Calculated properties

GaAs₅ (Cc) by HSE12s => computed bandgap energy 0.7 eV
RbInBiH (P3m1) by HSE => average volume per atom 32 Å3/atom
CrCdO6I (P-31c) by GGA-PBEsol => ΔH_f -1.1 eV/atom
BeNa₂GeO₄ (I4̄) by SevenNet-0 (machine-learned potential) => lowest q = 0 optical phonon frequency ν_opt (minus sign if imaginary) 127.8 cm^-1
Sn₃Te₄ (P2₁/c) by r²SCAN+rVV10 => average distance from the Te site to its 3 nearest neighbors 3.063 Å
Fe3Pd3Mn2 (Pmmm), -1.6% biaxial strain in the (001) plane by GGA-PBEsol (remark: not the ground state) => net magnetization 2.0 μ_B/atom
Ta₃Mn₅Co₃Zn (P3m1) by HSE12s => net magnetization 1.6 μ_B/atom
Ca₂CN₂H₂ (P3̄m1) by HSE => elastic stiffness c13 37.98 GPa, elastic stiffness c33 131.0 GPa, elastic stiffness c44 13.56 GPa, isotropic Poisson ratio (VRH) 0.322, longitudinal wave velocity of the polycrystalline aggregate 6.572 km s⁻¹, transverse sound velocity v_t of the polycrystalline aggregate 3.367 km s⁻¹